r2SCAN predicts that tetragonal Pt₈Cu (I4/mmm) has a second-order elastic constant C33 of 337.4 GPa, a second-order elastic constant C44 of 99.26 GPa and a νH of 0.361.
PBEsol predicts that trigonal MgYNi₂Si₂ (P3̄m1) has a second-order elastic constant C33 of 176.6 GPa, a second-order elastic constant C44 of 63.19 GPa, a νH of 0.263, a polycrystalline longitudinal sound velocity of 6.403 km s⁻¹, an aggregate shear-wave velocity VS of 3.631 km s⁻¹ and a θD^el of 483.9 K.
PBEsol predicts that hexagonal tantalum diboride has a second-order elastic constant C33 of 479.0 GPa, a second-order elastic constant C44 of 233.9 GPa, a νH of 0.223, a polycrystalline longitudinal sound velocity of 7.009 km s⁻¹, an aggregate shear-wave velocity VS of 4.183 km s⁻¹ and a θD^el of 661.3 K. Experiment gives it a Debye temperature of 452 K (calorimetric, low-temperature heat capacity).
PBEsol gives CaFePN (P4/nmm) a second-order elastic constant C33 of 289.6 GPa, a second-order elastic constant C44 of 86.10 GPa, a νH of 0.259, a polycrystalline longitudinal sound velocity of 7.578 km s⁻¹, an aggregate shear-wave velocity VS of 4.321 km s⁻¹ and a θD^el of 605.9 K.
PBEsol predicts that tetragonal Ta₅VMo₄ (P4/mmm) has a second-order elastic constant C33 of 374.8 GPa, a second-order elastic constant C44 of 62.32 GPa, a νH of 0.348, a polycrystalline longitudinal sound velocity of 4.984 km s⁻¹, an aggregate shear-wave velocity VS of 2.406 km s⁻¹ and a θD^el of 318.7 K.
PBEsol gives Pt4GaSn (P4/mmm) a second-order elastic constant C33 of 193.6 GPa, a second-order elastic constant C44 of 48.45 GPa and a νH of 0.403.
PBEsol gives RhCoP (P4/nmm) a second-order elastic constant C33 of 498.5 GPa, a second-order elastic constant C44 of 73.36 GPa, a νH of 0.340, a polycrystalline longitudinal sound velocity of 6.475 km s⁻¹, an aggregate shear-wave velocity VS of 3.191 km s⁻¹ and a θD^el of 471.2 K.
GFN1-xTB (tight binding) gives tetragonal LiAg₃Cl₄ (I4̄2m) a second-order elastic constant C33 of 42.43 GPa, a second-order elastic constant C44 of 7.28 GPa, a νH of 0.433, a polycrystalline longitudinal sound velocity of 3.366 km s⁻¹, an aggregate shear-wave velocity VS of 1.159 km s⁻¹ and a θD^el of 135.0 K.
WC gives tetragonal AgZnPS₄ (I4̄) a second-order elastic constant C33 of 54.90 GPa, a second-order elastic constant C44 of 19.17 GPa, a highest zone-center phonon frequency of the computed cell of 526.0 cm⁻¹, a νH of 0.328, a polycrystalline longitudinal sound velocity of 3.955 km s⁻¹ and an aggregate shear-wave velocity VS of 2.002 km s⁻¹.
PBEsol gives ScHf2N3 (P-3m1) a second-order elastic constant C33 of 464.2 GPa, a second-order elastic constant C44 of 196.0 GPa, a νH of 0.218, a polycrystalline longitudinal sound velocity of 6.753 km s⁻¹, an aggregate shear-wave velocity VS of 4.056 km s⁻¹ and a θD^el of 595.2 K.
PBEsol predicts that trigonal HfTiNbN₃ (P3m1) has a second-order elastic constant C33 of 470.3 GPa, a second-order elastic constant C44 of 222.6 GPa, a νH of 0.256, a polycrystalline longitudinal sound velocity of 7.428 km s⁻¹, an aggregate shear-wave velocity VS of 4.257 km s⁻¹ and a θD^el of 644.5 K.
PBEsol gives tetragonal ScTi₂Ir₉ (P4/mmm) a second-order elastic constant C33 of 439.6 GPa, a second-order elastic constant C44 of 225.4 GPa and a νH of 0.272.
PBEsol predicts that tetragonal Cu₂NiAsS₄ (I4̄2m) has a second-order elastic constant C33 of 111.3 GPa, a second-order elastic constant C44 of 37.42 GPa, a νH of 0.361, a polycrystalline longitudinal sound velocity of 5.155 km s⁻¹, an aggregate shear-wave velocity VS of 2.406 km s⁻¹ and a θD^el of 311.1 K.
PBEsol gives tetragonal Ir₃Ga₂Al (P4/mmm) a second-order elastic constant C33 of 306.1 GPa, a second-order elastic constant C44 of 85.65 GPa, a νH of 0.365, a polycrystalline longitudinal sound velocity of 4.765 km s⁻¹, an aggregate shear-wave velocity VS of 2.197 km s⁻¹ and a θD^el of 308.5 K.
PBEsol gives Rb3HCl2 (P-3m1) a second-order elastic constant C33 of 22.46 GPa, a second-order elastic constant C44 of 11.28 GPa, a νH of 0.266, a polycrystalline longitudinal sound velocity of 2.969 km s⁻¹, an aggregate shear-wave velocity VS of 1.675 km s⁻¹ and a θD^el of 174.2 K.
PBEsol gives tetragonal Ca₄YIn₅ (P4/mmm) a second-order elastic constant C33 of 60.11 GPa, a second-order elastic constant C44 of 42.64 GPa and a νH of 0.273.
PBEsol gives rhombohedral CsRbInBiI₆ (R3) a second-order elastic constant C33 of 12.11 GPa, a second-order elastic constant C44 of 7.95 GPa, a highest zone-center phonon frequency of the computed cell of 108.6 cm⁻¹, a mixing energy relative to Cs₂InBiI₆ and Rb₂InBiI₆ in the R3 structure of 1.162 meV/atom, a νH of 0.347 and a polycrystalline longitudinal sound velocity of 2.006 km s⁻¹.
PBEsol gives Sc3HfC2Sb2 (P3m1) a second-order elastic constant C33 of 204.1 GPa, a second-order elastic constant C44 of 65.48 GPa, a νH of 0.263, a polycrystalline longitudinal sound velocity of 5.385 km s⁻¹, an aggregate shear-wave velocity VS of 3.056 km s⁻¹ and a θD^el of 391.1 K.
PBEsol predicts that K5AuO2Te (P4/mmm) has a second-order elastic constant C33 of 59.34 GPa, a second-order elastic constant C44 of 7.88 GPa, a νH of 0.293, a polycrystalline longitudinal sound velocity of 3.395 km s⁻¹, an aggregate shear-wave velocity VS of 1.835 km s⁻¹ and a θD^el of 198.2 K.
PBEsol gives trigonal Ti₂TaAlC₂ (P3̄m1) a second-order elastic constant C33 of 332.9 GPa, a second-order elastic constant C44 of 148.3 GPa and a νH of 0.199.
PBEsol predicts that rhombohedral Ta₆VC₇ (R3̄m) has a second-order elastic constant C33 of 575.2 GPa, a second-order elastic constant C44 of 270.8 GPa and a νH of 0.224.
PBEsol gives tetragonal Ca₅Zn₄Ga (P4/mmm) a second-order elastic constant C33 of 61.16 GPa, a second-order elastic constant C44 of 34.92 GPa, a νH of 0.224, a polycrystalline longitudinal sound velocity of 4.394 km s⁻¹, an aggregate shear-wave velocity VS of 2.621 km s⁻¹ and a θD^el of 301.2 K.
PBEsol gives ScZr4Ru5 (P4/mmm) a second-order elastic constant C33 of 347.4 GPa, a second-order elastic constant C44 of 66.07 GPa, a νH of 0.305, a polycrystalline longitudinal sound velocity of 5.758 km s⁻¹, an aggregate shear-wave velocity VS of 3.052 km s⁻¹ and a θD^el of 397.2 K.
HSE06 gives Fe11Co (P-6m2) a second-order elastic constant C33 of 659.9 GPa, a second-order elastic constant C44 of 186.2 GPa and a νH of 0.241.
PBEsol predicts that Li2PbGeCl6 (R3) has a second-order elastic constant C33 of 27.12 GPa, a second-order elastic constant C44 of 9.11 GPa, a νH of 0.314, a polycrystalline longitudinal sound velocity of 2.899 km s⁻¹, an aggregate shear-wave velocity VS of 1.511 km s⁻¹ and a θD^el of 176.3 K.
PBEsol gives rhombohedral Y₄PdZn₂Al (R3̄m) a second-order elastic constant C33 of 142.4 GPa, a second-order elastic constant C44 of 33.11 GPa, a νH of 0.299, a polycrystalline longitudinal sound velocity of 4.514 km s⁻¹, an aggregate shear-wave velocity VS of 2.419 km s⁻¹ and a θD^el of 288.1 K.
PBEsol gives rhombohedral Sn₂Ge₃Se₂Te₃ (R3m) a second-order elastic constant C33 of 54.58 GPa, a second-order elastic constant C44 of 13.92 GPa, a νH of 0.323, a polycrystalline longitudinal sound velocity of 3.276 km s⁻¹, an aggregate shear-wave velocity VS of 1.675 km s⁻¹ and a θD^el of 188.0 K.
PBEsol gives Cr2WMoN4 (P-6m2) a second-order elastic constant C33 of 793.5 GPa, a second-order elastic constant C44 of 237.9 GPa, a νH of 0.239, a polycrystalline longitudinal sound velocity of 8.254 km s⁻¹, an aggregate shear-wave velocity VS of 4.830 km s⁻¹ and a θD^el of 766.8 K.
PBEsol predicts that tetragonal La₄PdZn (P4/mcc) has a second-order elastic constant C33 of 41.56 GPa, a second-order elastic constant C44 of 10.79 GPa, a νH of 0.391, a polycrystalline longitudinal sound velocity of 2.786 km s⁻¹, an aggregate shear-wave velocity VS of 1.179 km s⁻¹ and a θD^el of 131.4 K.
PBEsol predicts that tetragonal V₂MoAu (P4/nmm) has a second-order elastic constant C33 of 286.6 GPa, a second-order elastic constant C44 of 65.44 GPa, a νH of 0.351, a polycrystalline longitudinal sound velocity of 5.227 km s⁻¹, an aggregate shear-wave velocity VS of 2.503 km s⁻¹ and a θD^el of 343.3 K.
PBEsol gives hexagonal Zr₆RuSi₂ (P6̄2m) a second-order elastic constant C33 of 149.8 GPa, a second-order elastic constant C44 of 69.68 GPa, a νH of 0.331, a polycrystalline longitudinal sound velocity of 5.432 km s⁻¹, an aggregate shear-wave velocity VS of 2.733 km s⁻¹ and a θD^el of 341.3 K.
PBEsol predicts that tetragonal ordered AlAs₀.₂₅Sb₀.₇₅ (I4̄2m) has a second-order elastic constant C33 of 85.86 GPa, a second-order elastic constant C44 of 39.57 GPa, a highest zone-center phonon frequency of the computed cell of 346.7 cm⁻¹, a νH of 0.273, an empirically predicted hardness HV of 4.662 GPa and a polycrystalline longitudinal sound velocity of 4.899 km s⁻¹.